Simulation summary

orthorhombic HAlO2 [Pmn2_1, #31]; PBEsol+D3 (remark: doubtful: it includes the strain energy of another functional's geometry); total-energy difference E − E_Pnma: 4.96 meV per atom
monoclinic Al2SiO5 [C2/c, #15]; LDA (remark: doubtful: it includes the strain energy of another functional's geometry); total-energy difference E − E_Pnma: 16.14 meV per atom
tetragonal LiTaO3 [P4/mbm, #127]; r2SCAN+rVV10 (remark: doubtful: it includes the strain energy of another functional's geometry); total-energy difference E − E_Pnma: -1.28 meV per atom
CsPbBr3 [Amm2]; PBE+D3 (remark: doubtful: it includes the strain energy of another functional's geometry); total-energy difference E − E_Pnma: 7.84 meV per atom
PdSi [I4/mcm]; GGA-PBE (remark: doubtful: it includes the strain energy of another functional's geometry); total-energy difference E − E_Pnma: 132.1 meV per atom
trigonal CaCO3 [P321, #150]; MACE-MPA-0 (machine-learned potential); total-energy difference E − E_Pnma: -6.13 meV per atom
HgO [P3221]; r2SCAN+D3(BJ); total-energy difference E − E_Pnma: 2.65 meV per atom
corundum-type Ti2O3 [R-3c, #167]; GGA-PBEsol (remark: doubtful: it includes the strain energy of another functional's geometry); total-energy difference E − E_Pnma: 17.45 meV per atom
PtSi [P63mc]; LDA (remark: doubtful: it includes the strain energy of another functional's geometry); total-energy difference E − E_Pnma: 372.5 meV per atom
NiAs-type ZrTe; MACE-MPA-0 (machine-learned potential); total-energy difference E − E_Pnma: 29.30 meV per atom
MoO3-II [P2_1/m, #11]; LDA; total-energy difference E − E_Pnma: -0.11 meV per atom
tetragonal LiMnPO4 [I-4, #82]; PET-OMat-S (machine-learned potential); total-energy difference E − E_Pnma: 16.31 meV per atom
orthorhombic MnO2 [Pnnm, #58]; SevenNet-0+D3(BJ) (machine-learned potential) (remark: not the ground state; doubtful); total-energy difference E − E_Pnma: -9.32 meV per atom
zincblende SnS; r²SCAN (remark: doubtful: it includes the strain energy of another functional's geometry); total-energy difference E − E_Pnma: 391.1 meV per atom
TiO2 (anatase); GFN1-xTB (tight binding); total-energy difference E − E_Pnma: -55.37 meV per atom
ringwoodite (Mg2SiO4); TPSS (remark: doubtful: it includes the strain energy of another functional's geometry); total-energy difference E − E_Pnma: 53.58 meV per atom
cubic NiGe [F-43m, #216]; revPBE (remark: doubtful: it includes the strain energy of another functional's geometry); total-energy difference E − E_Pnma: 560.3 meV per atom
alpha-BiF3, initially P-43m; LDA (remark: doubtful: it includes the strain energy of another functional's geometry); total-energy difference E − E_Pnma: 190.6 meV per atom
cubic TiSi [F-43m, #216]; PET-OMat-S (machine-learned potential); total-energy difference E − E_Pnma: 1374 meV per atom
cubic NiSi [F-43m, #216]; LAK (remark: doubtful: it includes the strain energy of another functional's geometry); total-energy difference E − E_Pnma: 782.4 meV per atom
BaI2 [P-3m1]; PBEsol+D3(BJ); total-energy difference E − E_Pnma: 140.8 meV per atom
cubic BaH2 [Fm-3m, #225]; PBE+D3 (remark: doubtful: it includes the strain energy of another functional's geometry); total-energy difference E − E_Pnma: 40.40 meV per atom
Ni2In-type CaH2; PBE+D3(BJ) (remark: doubtful: it includes the strain energy of another functional's geometry); total-energy difference E − E_Pnma: 44.33 meV per atom
hexagonal BaCO3 [P6_3/mmc, #194]; PBE+D4 (remark: doubtful: it includes the strain energy of another functional's geometry); total-energy difference E − E_Pnma: 95.00 meV per atom
cubic GeS [F-43m, #216]; GGA-PBE (remark: doubtful: it includes the strain energy of another functional's geometry); total-energy difference E − E_Pnma: 304.8 meV per atom
hexagonal SnSe [P6_3/mmc, #194]; MACE-MPA-0 (machine-learned potential) (remark: doubtful: it includes the strain energy of another functional's geometry); total-energy difference E − E_Pnma: 48.41 meV per atom
fluorite CaF2; GGA-PBE; total-energy difference E − E_Pnma: -52.70 meV per atom
cubic CaCo2O4 [Fd-3m, #227]; r²SCAN; total-energy difference E − E_Pnma: 94.41 meV per atom
ZrO2 [C2/m]; rigid-ion Morse (force field); total-energy difference E − E_Pnma: -332.0 meV per atom
SbSI [Pnma], started as Pna21; PBE+D3(BJ); total-energy difference E − E_Pnma: 0.00 meV per atom
Ca2SiO4 [P63mc]; GGA-PBEsol; total-energy difference E − E_Pnma: 235.4 meV per atom
orthorhombic NaSbO3 [Cmcm, #63]; vdW-DF2 (remark: doubtful: it includes the strain energy of another functional's geometry); total-energy difference E − E_Pnma: 21.66 meV per atom